- low-density amorphous InGaZnO4 (5.24 g/cm³), O atom (bonded to 4 In; 3.60 Å from the defect) at an O vacancy (charge +2; the missing O was bonded to 1 In and 2 Ga; nearest metals Ga at 1.9 Å, Ga at 2.2 Å, In at 2.7 Å, Ga at 3.2 Å and Zn at 3.5 Å): LAK on r2SCAN geometries (remark: such values missed their lab check; a learned potential made the glass) ¹⁷O quadrupole coupling constant (C_Q) 0.90 MHz